{"formula": "polar orthorhombic (Pca21) Hf0.75Zr0.25O2 with Si on 6.25% of the cation sites", "case": "stress-free, one quasi-random Hf23Zr7Si2O64 cell, single domain, axis 1 the long one and 3 along the polarization as counted from fluorite", "xc": "DFT (LDA)", "remark": "not checked against measurements", "d33,f with in-plane substrate clamping, along c [pm/V]": -4.91}
{"formula": "Ga on As's site near the interface of Al2O3 on In0.5Ga0.5As(110)", "case": "5.1 Å into the In0.5Ga0.5As from interface 1, the upper (110) face of In0.5Ga0.5As against Al2O3, at a site bonded to 2 Ga + 2 In", "xc": "HISS", "remark": "one site in one model; shallow levels aren't counted", "energetically favoured charge state with E_F at the top of the In0.5Ga0.5As valence band [e]": 1, "stable charge q at the In0.5Ga0.5As conduction-band edge Fermi level position [e]": -2}
{"formula": "diamond cubic Si", "sg": "Fd-3m, No. 227", "case": "Zn-Co pair (Zn_Si–Co_i), charge -1, spin 1, about C3v symmetry, nucleus: Co with 1 Zn at 2.40 Å and 9 Si at 2.48 to 2.78 Å, part of the defect and with the most spin", "xc": "DFT-HSE06", "remark": "transition-metal guests' couplings missed their lab check; the orbital term is left out, and may be large", "⁵⁹Co principal A value of smallest magnitude [MHz]": -105, "⁵⁹Co principal hyperfine coupling constant (second largest in magnitude) [MHz]": -141, "largest-magnitude principal value of the ⁵⁹Co hyperfine tensor [MHz]": -141, "⁵⁹Co isotropic HFC constant (core-electron contribution) [MHz]": -227}
{"formula": "monoclinic HfO2", "sg": "P21/c, No. 14", "case": "S-Sr pair (S_O–Sr_Hf), charge +1, spin 1/2, on the O site with 3 Hf at a mean 2.08 Å, about C1 symmetry, nucleus: O with 3 Hf at 2.04 to 2.13 Å, 2.55 Å from the atom with the most spin", "xc": "DD-PBE0 on HSE06 geometries", "remark": "this charge is never the stable one", "¹⁷O Fermi contact term [MHz]": -17.7, "electron–nuclear dipolar coupling constant T for ¹⁷O (A∥ = A_iso + 2T) [MHz]": -9.17, "¹⁷O C_Q [MHz]": 0.97, "integrated spin magnetization in the atom's Voronoi volume [electrons]": 0.057}
{"formula": "cubic Y2O3", "sg": "Ia-3", "case": "F on O's site next to interstitial H, charge -1, spin 1/2, about C1 symmetry, nucleus: Y with 6 O at 2.25 to 2.38 Å, 3.75 Å from the atom with the most spin", "xc": "PBEsol on HSE06 geometries", "integrated spin magnetization in the atom's Voronoi volume [electrons]": 0.119}
{"formula": "β-Si3N4", "case": "Hf-Si pair (Hf_Si–Si_N), 0 charge state, spin-1/2, at the N site with 3 Si neighbors at an average distance of 1.74 Å, near-C1 symmetry", "xc": "r2SCAN on HSE06 geometries", "net unpaired spin on all hafnium atoms combined [electrons]": 0.20, "net unpaired spin on all nitrogen atoms combined [electrons]": 0.25, "net unpaired spin on all silicon atoms combined [electrons]": 0.56}
{"formula": "reaction Rh(C2H4)2(acac)* → Rh(C2H4)2* + acac* on Rh(211) precovered with 1.7 acac per nm²", "case": "1.78 nm² cell, acac: acetylacetonate", "xc": "harmonic transition-state theory on rev-vdW-DF2", "remark": "this method missed its lab check on clean surfaces' barriers; a lower path may have been missed; any barrier to entering the layer is left out; DFT didn't follow the whole path; may be too fast, as any rise to the separated fragments isn't counted", "common logarithm of the reaction probability per surface collision from the gas phase at 300 °C, layer blocking not included": 0.0}
{"formula": "low quartz SiO2(0001) with 9.7 F per square nanometre", "case": "etch step (*O)SiF3 + Cl(g) → *O• + SiClF3(g) (Cl• breaking the last Si-O back bond, from the Si side; once the site has reacted with 1 HF), periodic surface cell, 1.44 nm² in area", "xc": "r2SCAN+rVV10", "remark": "this method missed its lab check on barriers; semilocal DFT tends to lower or remove radicals' barriers", "intrinsic barrier from the adsorbed state [eV]": 1.32, "transition-state energy relative to the adsorbed products [eV]": 0.28, "overall activation energy with desorption included, taken as the largest climb from any state to a later one [eV]": 1.54}